First-principles data

r²SCAN predicts that a (100) slab of CaOsSi3 [I4mm] has an E_vac − E_F of 4.01 eV.
r2SCAN+rVV10 predicts that WOSe2 [Cmme] has a net spin moment of 0.00 μB per atom.
r2SCAN+rVV10 predicts that La2IrAu [Fm-3m] has a V/N of 24.4 Å³ per atom.
r²SCAN predicts that MoB-type WB has a net spin moment of 0.00 μB per atom.
r²SCAN gives MoO(PO4) [P4/n] a highest magnetic moment on any atom of 0.40 Bohr magnetons, a spontaneous magnetization of 0.00 T and an energy of the lowest non-ferromagnetic order relative to the ferromagnetic state of -1 meV per magnetic atom.
r2SCAN+rVV10 gives Th4B [Pm-3m] a net spin moment of 0.00 μB per atom.
r2SCAN+D4 gives MoO2Br2 [Cc] a theoretical density of 4.21 g/cc and an E_compound − E_competing phases of -38 meV atom⁻¹.
r²SCAN predicts that monoclinic LaTaO4 has a theoretical band gap E_g of 3.97 eV.
r2SCAN+rVV10 predicts that a (001) slab of TlPb2F7 [C2/m] has a surface energy γ of 0.52 J/m2.
PET-MAD, on a structure that it relaxed and DFT didn't gives a (101) slab of ZrNiSb [Pnma] a C adsorption energy from a machine-learned potential (structure relaxed with the same potential) of 1.28 eV, an E_ads(CO) from MLIP relaxation of -2.08 eV and an adsorption energy difference E_ads(C) − E_ads(CO) from MLIP relaxations of 3.37 eV.
r²SCAN predicts that LaInSi [Imma] has a theoretical density of 6.16 g/cc, an E_compound − E_competing phases of 24 meV atom⁻¹, an E_coh of 4.34 eV atom⁻¹ and a density of states at the Fermi level of 0.26 per eV per atom.
r²SCAN predicts that Ba2CdAs2 [Cmc21] has a theoretical density of 5.42 g/cc, an E_compound − E_competing phases of -70 meV atom⁻¹ and an E_coh of 3.34 eV atom⁻¹.
GGA-PBEsol gives Ba5Ta2O10 [C2] (compare: mixture) a volume calculated with the PBEsol functional of 16.02 Å³ per atom and an E_form at the PBEsol level of -2.979 eV atom⁻¹.
r²SCAN gives BaPt3 [R-3m] a heat of formation of -0.71 eV atom⁻¹.
optB86b-vdW predicts that InSnF3 [R3c] has a theoretical density of 4.93 g/cc.
Our DFT code (PBEsol) predicts that Si: silicon with 3 Ag and 1 H added, structure ab4b3d has a relative energy (starting structure = 0) of -0.08 eV.
HSE06+D3 predicts that chalcopyrite ZnSiAs2 has a theoretical band gap E_g of 1.70 eV. In experiments on ZnSiAs2 (I-42d), the band gap is 1.7 eV (chalcopyrite, 298 K).
GGA-PBE predicts that LuNiB4 [Cmmm] has a heat of formation of -0.55 eV atom⁻¹.
r²SCAN predicts that H in an interstitial position in LuCo2SiC [Cmcm] has a H–host binding energy for a single guest atom of -0.60 eV, a partial atomic volume of a single added H atom of 2.4 Å^3 and a change in the cell's net magnetic moment due to a single hydrogen interstitial of 0.00 Bohr magnetons.
r²SCAN predicts that a (10-1) slab of BaNiAs [P21/c] (spin-unpolarized) has a surface energy γ of 0.80 J/m2.
r²SCAN predicts that NpCu2Si2 [I4/mmm] (remark: the magnetic order is undecided) has a highest magnetic moment on any atom of 3.59 Bohr magnetons, a spontaneous magnetization of 0.00 T, an abs((N_↑ − N_↓)/(N_↑ + N_↓)) at E_F of 0.0 % and an energy of the lowest non-ferromagnetic order relative to the ferromagnetic state of -2 meV per magnetic atom. Experimentally, NpCu2Si2 (I4/mmm) has an ordered moment of 2 μB (ThCr2Si2 type, for Np).
a learned potential, on slabs that it relaxed and DFT didn't gives wolframite-type ScNbO4 a Wulff-averaged surface energy from slabs optimized by a machine learning interatomic potential without DFT relaxation of 1.35 J/m2, a Wulff area fraction of the main facet family from slabs relaxed with a machine-learning potential but not with DFT of 31 %, a Wulff shape flatness (MLIP-relaxed slabs, no DFT relaxation) of 1.15, an elongation of the equilibrium crystal shape from slabs relaxed with a machine-learned potential rather than DFT of 1.2 and a sphericity of the equilibrium crystal shape from slabs relaxed with a machine-learning potential rather than DFT of 0.92.
r2SCAN+rVV10 predicts that a (221) slab of CaRh [Pm-3m] has a surface energy γ of 1.33 J/m2.
VASP (PBE, rigid bands) gives CN/Si3/Br under 2% tensile strain at an electron density of 2×10¹³ cm⁻² a gate voltage of -1.72 V and a capacitance-equivalent oxide thickness of 1.76 nm.
HSE gives Ba2WS4Cl2 [C2] a theoretical band gap E_g of 2.44 eV.
r²SCAN gives NdRu3B2 [P6/mmm] a theoretical density of 9.68 g/cc, an E_compound − E_competing phases of 38 meV atom⁻¹ and a density of states at the Fermi level of 0.62 per eV per atom.
r2SCAN+rVV10 gives CaPbTeO6 [P312] a heat of formation of -1.69 eV atom⁻¹.
r²SCAN gives YScGeI [P3m1] a heat of formation of -0.94 eV atom⁻¹.
GGA-PBE predicts that BaAlGe [P-6m2] has a theoretical density of 4.57 g/cc, an E_compound − E_competing phases of -11 meV atom⁻¹, an E_coh of 3.50 eV atom⁻¹ and a density of states at the Fermi level of 0.53 per eV per atom.
PBE electron-phonon scattering with PBE bands corrected to HSE06, in an energy-diffusion equation predicts that a 10 µm thick, 6×10¹⁶ cm⁻³ doped wurtzite AlN drift region has a v_drift of electrons at breakdown of 0.699 10⁷ cm/s.
the study of a defect (r2SCAN, against HSE06's band edges, with one trapped carrier's self-interaction removed) predicts that P on S's site in ZnBeS2 [Pmc21] has a ΔH_f of the defect at E_F = E_VBM + E_g/2 in its most favorable growth limit of 0.21 eV.
r²SCAN gives AcPt2Sn2 [I4/mmm] a V/N of 23.6 Å³ per atom.